First-principles data

Q: What does r2SCAN ΔSCF on HSE06 geometries give for an N atom (bonded to 2 Si at 1.63 to 1.65 Å with an angle of 127°; 0.0 Å from the defect's centre; 0.3 Å into the amorphous Si3N4 from the interface) at an N dangling bond (backed by two Si) (charge -1; 0.3 Å into the amorphous Si3N4 from the interface) in a stack of Si3N4 on Si(001) (remark: atoms' shifts narrowly missed their lab check; one small model of the interface)?
A: The N 1s binding energy shift with respect to the same atom without the defect is -2.90 eV.

Task: estimate the HSE06 ΔSCF on r2SCAN+rVV10 geometries result for an N atom (in C6H15HfN2; bonded to 2 C and Hf, and to Hf of the surface; N-C 1.47 to 1.49 Å, N-Hf 2.16 Å, N-surface Hf 2.49 Å) of the adsorbed product of the step O-Hf(NEtMe)3* → O-Hf(NEtMe)(NMeCHMe)* + HNEtMe (earlier: Hf(NEtMe)4 binds at O-H and loses NEtMe as HNEtMe) on hydroxylated monoclinic HfO2(-111), with 2.3 terminal OH and 2.3 bridging OH per nm² (coverage 0.76 per nm²) (remark: not checked against measurements; the product may have lower forms).
Answer: N 1s BE shift with respect to N attached to 2 C and one Hf in gas-phase tetrakis(ethylmethylamino)hafnium 0.53 eV

Q: What does r2SCAN ΔSCF on r2SCAN+rVV10 geometries give for an N atom (in C11H22HfN3; bonded to 2 C and Hf; one of 2 alike) of reacted HfCp(NMe2)3 (split into C11H22HfN3 (on Al and Ru) and H (on Ru)) on RuAl(110) (clean surface) (surface coverage 1.00 nm⁻²) (remark: not checked against measurements; other products may be lower; the hole is probably overscreened in this small cell)?
A: The N 1s XPS chemical shift vs. gas-phase Hf(C5H5)[N(CH3)2]3 (N bonded to 2 C and Hf) after adding the surface's pre-adsorption work function is -0.42 eV and the final-state (screening) part of the N 1s shift (relative to N bonded to 2 C and Hf in gaseous HfCp(NMe2)3, after adding the adsorbate-free surface's work function) is -1.56 eV.

Q: What does HSE06 ΔSCF on r2SCAN geometries give for N_i–Te_Si in diamond cubic Si [Fd-3m] (charge +1, atom: N with 3 Si at 1.71 to 1.76 Å, part of the defect) (remark: such values missed their lab check; one k-point can split like atoms by about 0.3 eV)?
A: The N 1s BE shift referenced to the nitrogen-on-silicon defect with charge -1 is -0.23 eV.

Task: estimate the r2SCAN ΔSCF on r2SCAN+rVV10 geometries result for an N atom (in C6H20HfN3O3Sn; bonded to 2 C and Sn; one of 2 alike) of the adsorbed product of the step Hf-O-H* + Sn(NMe2)4 → Hf-O-Sn(NMe2)3* + HNMe2 (earlier: HfCl4 binds at O-H and loses Cl as HCl, then H2O replaces the grafted group's Cl with OH, releasing HCl (three times)) on α-cristobalite SiO2(101) surface with 4.9 single silanol groups per nm² (surface coverage 0.61 nm⁻²) (remark: not checked against measurements; the product may have lower forms).
Answer: N 1s core-electron binding energy shift (ΔCEBE) relative to N attached to 2 C and one Sn in gaseous Sn(N(CH3)2)4 0.72 eV, N 1s XPS binding energy shift due to initial-state effects, relative to N attached to 2 C and Sn in tetrakis(dimethylamino)tin (TDMASn) vapor 1.17 eV and final-state (screening) part of the N 1s shift (relative to N bonded to 2 C and Sn in gaseous Sn(NMe2)4) -0.45 eV

Q: What does PBEsol ΔSCF on r2SCAN geometries give for H_i–Al_Si in beta-Si3N4 (charge 0, atom: N with 2 Si at 1.69 Å and 1 Al at 1.80 Å, 1.8 Å from the defect) (remark: such values missed their lab check)?
A: The N 1s core-level shift relative to the same site in the perfect crystal is -0.77 eV and the N 1s BE shift referenced to the mean over N sites in the pristine host is -0.67 eV.

Task: estimate the HSE06 ΔSCF on r2SCAN+rVV10 geometries result for an N atom (in C8H24N4Ta; bonded to 2 C and Ta; N-C 1.45 to 1.46 Å, N-Ta 2.00 Å; one of 2 alike) of the adsorbed product of the step Ta(NMe2)5 → Ta(NMe2)4* + NMe2* on bare a-InGaZnO4 (surface coverage 0.86 nm⁻²) (remark: not checked against measurements; one small patch, and a learned potential made the glass; the product may have lower forms).
Answer: core-level N 1s binding-energy shift (relative to N bonded to 2 C and Ta in gaseous Ta(NMe2)5, the mean over its unlike such atoms) 1.12 eV

Q: What does PBEsol ΔSCF on r2SCAN+rVV10 geometries give for an N atom (in C6H17N3Si; bonded to 2 C and Si, and to W of the surface; N-C 1.47 to 1.48 Å, N-Si 1.85 Å, N-surface W 2.31 Å) of reacted SiH(NMe2)3 (split into C6H18N3Si (on W) and H (on W)) on bare W(110) (coverage 0.88 per nm²) (remark: not checked against measurements; other products may be lower)?
A: The N 1s core-level shift (CLS) referenced to N with 2 C and one Si as bonded neighbors in the free SiH(NMe2)3 molecule, corrected by adding the work function of the adsorbate-free surface is 0.26 eV.

Task: estimate the PBEsol ΔSCF on r2SCAN geometries result for H_i–Al_Ga in wurtzite GaN [P63mc] (charge -1, atom: N with 3 Ga at 1.91 to 1.97 Å and 1 Al at 1.92 Å, 1.9 Å from the defect) (remark: such values missed their lab check).
Answer: E_B(N 1s) − E_B(N 1s, perfect crystal) -0.84 eV

Q: What does PBEsol ΔSCF on HSE06 geometries give for an N atom (bonded to 1 Si at 1.84 Å and 3 Ga at 1.97 to 2.06 Å; 2.4 Å from the defect's centre; 0.3 Å into the GaN from the interface at the N face (000-1) of GaN) at interstitial H (charge -1; 2.0 Å into the GaN from the interface at the N face (000-1) of GaN) in a stack of SiO2 on the polar planes of GaN (remark: atoms' shifts narrowly missed their lab check; one small model of the interface)?
A: The N 1s binding energy shift with respect to the same atom without the defect is -0.97 eV, the N 1s chemical shift due to initial-state effects, relative to the same atom in the defect-free system is -0.96 eV and the final-state contribution to the N 1s core-level shift relative to the same atom without the defect is -0.01 eV.

Task: estimate the RPBE ΔSCF on r2SCAN+rVV10 geometries result for an N atom (in C6H18HfN3; bonded to 2 C and Hf, and to Mo of the surface) of reacted Hf(NMe2)4 (split into C6H18HfN3 (on Mo and O) and C2H6N (on Mo)) on O-covered Mo(110) (0.50 ML, threefold sites, 2×1) (surface coverage 0.89 nm⁻²) (remark: not checked against measurements; other products may be lower).
Answer: N 1s core-electron binding energy shift (ΔCEBE) from N attached to 2 C and one Hf in an isolated Hf(NMe2)4 molecule after adding the work function of the surface without adsorbate 0.28 eV

Task: estimate the r2SCAN ΔSCF on r2SCAN+rVV10 geometries result for an N atom (bonded to 3 C and Al) of intact adsorbed AlH3(NMe3) on Ru(0001) with one hcp-bound O atom per four top-layer Ru atoms (2×2 periodicity) (surface coverage 0.99 nm⁻²) (remark: not checked against measurements; at best metastable, as a reacted form is lower; the hole is probably overscreened in this small cell).
Answer: core-level N 1s binding-energy shift (relative to N bonded to 3 C and Al in gaseous AlH3(NMe3), after adding the adsorbate-free surface's work function) -1.17 eV and final-state (screening) part of the N 1s shift (relative to N bonded to 3 C and Al in gaseous AlH3(NMe3), after adding the adsorbate-free surface's work function) -1.53 eV

Q: What does r2SCAN ΔSCF on r2SCAN+rVV10 geometries give for an N atom (bonded to H, C and Si, and to Al of the surface; one of 2 alike) of intact adsorbed SiH2(NHtBu)2 on clean (0001)-oriented α-Al2O3 surface (surface coverage 0.73 nm⁻²) (remark: not checked against measurements; partly dissociated, with a bond stretched by over 18%; a bond of the surface opens)?
A: The core-level N 1s binding-energy shift (relative to N bonded to H, C and Si in gaseous SiH2(NHtBu)2) is -0.11 eV, the initial-state part of the N 1s shift (relative to N bonded to H, C and Si in gaseous SiH2(NHtBu)2) is 0.85 eV and the final-state (screening) part of the N 1s shift (relative to N bonded to H, C and Si in gaseous SiH2(NHtBu)2) is -0.96 eV.

Task: estimate the PBEsol ΔSCF on r2SCAN+rVV10 geometries result for an N atom (bonded to H and 2 C, and to Rh of the surface) of intact adsorbed pyrrole on clean Rh(111) surface (surface coverage 1.01 nm⁻²) (remark: not checked against measurements).
Answer: core-level N 1s binding-energy shift (relative to N bonded to H and 2 C in gaseous pyrrole, after adding the adsorbate-free surface's work function) -0.66 eV

Task: estimate the r2SCAN ΔSCF result for V_O–N_O in baddeleyite (ZrO2) (charge +1, on the O site with 3 Zr at 2.05 to 2.16 Å and the O site with 4 Zr at 2.15 to 2.27 Å, atom: N with 4 Zr at 2.08 to 2.30 Å and 1 O at 2.67 Å, part of the defect) (remark: such values missed their lab check).
Answer: N 1s BE shift referenced to the nitrogen-on-oxygen defect with charge -1 0.81 eV, initial-state N 1s binding-energy shift with respect to the N_O defect with charge -1 0.85 eV and final-state relaxation contribution to the N 1s BE shift (reference: N on the O sublattice at charge -1) -0.04 eV

Task: estimate the r2SCAN ΔSCF result for P on Al's site in wurtzite AlN [P63mc] (charge +2, atom: N with 1 P at 1.69 Å and 3 Al at 2.01 Å, 1.7 Å from the defect) (remark: such values missed their lab check).
Answer: E_B(N 1s) − E_B(N 1s, perfect crystal) 2.47 eV, initial-state contribution to the N 1s core-level shift relative to the perfect crystal 2.56 eV and final-state contribution to the N 1s core-level shift relative to the perfect crystal -0.09 eV

Q: What does HSE06 ΔSCF on r2SCAN geometries give for V_O–N_O in hafnon (HfSiO4) (charge -1, atom: N with 1 Si at 1.67 Å and 2 Hf at 2.03 to 2.11 Å, part of the defect) (remark: such values missed their lab check)?
A: The N 1s BE shift referenced to the nitrogen-on-oxygen defect with charge -1 is 0.24 eV.

Task: estimate the PBEsol ΔSCF on r2SCAN+rVV10 geometries result for an N atom (bonded to 2 C and Ta; N-C 1.46 Å, N-Ta 2.04 Å; one of 3 alike) of intact adsorbed Ta(NMe2)5 on adsorbate-free CoSi2(111) cut to expose an intact Si-Co-Si sandwich layer (surface coverage 0.91 nm⁻²) (remark: not checked against measurements; at best metastable, as a reacted form is lower; the hole is probably overscreened in this small cell).
Answer: core-level N 1s binding-energy shift (relative to N bonded to 2 C and Ta in gaseous Ta(NMe2)5, 1.44, 1.45 and 2.03 Å from its heavy neighbours, after adding the adsorbate-free surface's work function) 0.62 eV

Task: estimate the PBEsol ΔSCF on r2SCAN geometries result for B on Si's site next to N on C's site in 4H-SiC [P63mc] (4H polytype, charge 0, on the Si site with 4 C at 1.89 to 1.90 Å and the C site with 4 Si at 1.88 to 1.90 Å, atom: N with 3 Si at 1.80 Å, part of the defect) (remark: such values missed their lab check).
Answer: N 1s BE shift referenced to the nitrogen-on-carbon defect with charge +1 -1.56 eV

Q: What does PBEsol ΔSCF on HSE06 geometries give for an N atom (bonded to 1 Si at 1.90 Å and 3 Ga at 1.97 to 2.12 Å; 5.1 Å from the defect's centre; 0.6 Å into the Al0.25Ga0.75N from the interface at the N face (000-1) of Al0.25Ga0.75N) at an N vacancy (charge +1; 1.4 Å into the amorphous Si3N4 from the interface at the N face (000-1) of Al0.25Ga0.75N) in a stack of Si3N4 on the polar planes of Al0.25Ga0.75N (remark: atoms' shifts narrowly missed their lab check; one small model of the interface; atoms move off their sites)?
A: The N 1s binding energy shift referenced to the average in the interior of defect-free Al0.25Ga0.75N is 0.90 eV, the initial-state component of the N 1s binding-energy shift, referenced to the average peak position inside the pristine Al0.25Ga0.75N is 1.12 eV and the N 1s core-level shift due to final-state screening, measured from the interior average of the Al0.25Ga0.75N with the defect absent is -0.22 eV.

Task: estimate the HSE06 ΔSCF on r2SCAN geometries result for O on N's site in BN [F-43m] (charge +1, atom: N with 4 B at 1.53 to 1.58 Å, 2.5 Å from the defect) (remark: such values missed their lab check).
Answer: E_B(N 1s) − E_B(N 1s, perfect crystal) 0.82 eV

Q: What does PBEsol ΔSCF on r2SCAN+rVV10 geometries give for an N atom (in H7NSi3; bonded to 3 Si, and to Ti of the surface) of reacted trisilylamine (split into H8NSi3 (on Si and Ti) and H (on Si and Ti)) on bare C54-TiSi2(001) (coverage 0.64 per nm²) (remark: not checked against measurements; the thin slab distorts; the surface is metastable, as it has a lower form; other products may be lower)?
A: The shift in N 1s core ionisation energy (binding energy plus adsorbate-free surface work function) relative to nitrogen attached to 3 Si in SiH3(NSi2H6) gas is -2.28 eV.

Q: What does r2SCAN ΔSCF on r2SCAN+rVV10 geometries give for an N atom (bonded to 2 C, and to Ga of the surface) of intact adsorbed pyridine on GaAs(110) (clean surface) (surface coverage 0.74 nm⁻²) (remark: not checked against measurements; less sure, as electrons probably drifted into a level that the hole pulls down)?
A: The core-level N 1s binding-energy shift (relative to N bonded to 2 C in gaseous pyridine) is 0.23 eV and the final-state (screening) part of the N 1s shift (relative to N bonded to 2 C in gaseous pyridine) is -2.43 eV.

Q: What does r2SCAN ΔSCF on HSE06 geometries give for an N atom (bonded to 3 Si at 1.69 to 1.75 Å; 2.7 Å from the defect's centre; 6.5 Å into the amorphous Si3N4 from the interface) at an N vacancy (charge -2; spin moment 1 μB; 4.6 Å into the amorphous Si3N4 from the interface) in a stack of Si3N4 capped with SiO2 (remark: atoms' shifts narrowly missed their lab check; one small model of the interface; the mean of any spin-split line; atoms move off their sites)?
A: The N 1s binding energy shift with respect to the same atom without the defect is -1.03 eV.

Q: What does RPBE ΔSCF on r2SCAN+rVV10 geometries give for an N atom (bonded to 2 Si and 2 Ni of the surface) of reacted NO (split into N (on Ni and Si) and O (on Si)) on pristine NiSi(010) in the Pnma setting with b as the smallest lattice parameter (surface coverage 0.89 nm⁻²) (remark: not checked against measurements; the thin slab distorts; the surface is metastable, as it has a lower form; other products may be lower)?
A: The shift in N 1s core ionisation energy (binding energy plus adsorbate-free surface work function) relative to nitrogen attached to 3 H in NH3 gas is -4.36 eV.

Q: What does LAK ΔSCF on r2SCAN geometries give for an N atom (bonded to 4 Ti at 1.98 to 2.18 Å; 2.2 Å from the defect's centre; in the electrode's outer plane) at a Ti vacancy (in the electrode's outer plane) in a stack of monoclinic ZrO2(010) slab contacted on both sides by TiN(001), with a surplus of 5.5 O atoms nm⁻² (remark: atoms' shifts narrowly missed their lab check; one small model of the interface; includes a wider rearrangement of the stack; atoms move off their sites)?
A: The N 1s binding energy shift with respect to the same atom without the defect is -0.51 eV.

Task: estimate the PBEsol ΔSCF on HSE06 geometries result for an N atom (bonded to 2 Al at 1.90 to 1.92 Å and 2 Ga at 1.98 to 2.00 Å; 3.2 Å into the Al0.25Ga0.75N from the interface at the N face (000-1) of Al0.25Ga0.75N) in a stack of SiO2 on the polar planes of Al0.25Ga0.75N (remark: atoms' shifts narrowly missed their lab check; one small model of the interface).
Answer: N 1s XPS peak shift toward higher binding energy from the average position inside the Al0.25Ga0.75N 0.09 eV, initial-state ΔBE(N 1s) vs. mean line in the Al0.25Ga0.75N interior 0.01 eV and ΔBE(N 1s) from final-state screening (vs. Al0.25Ga0.75N interior average) 0.08 eV

Q: What does PBEsol ΔSCF on r2SCAN geometries give for V_Ge–N_Ge in α-Ge (at the measured lattice, charge -3, atom: N with 3 Ge at 1.95 to 1.96 Å, part of the defect) (remark: such values missed their lab check; one k-point can split like atoms by about 0.3 eV; less sure, as charge may have moved towards the hole)?
A: The N 1s BE shift referenced to the nitrogen-on-germanium defect with charge -1 is -0.06 eV.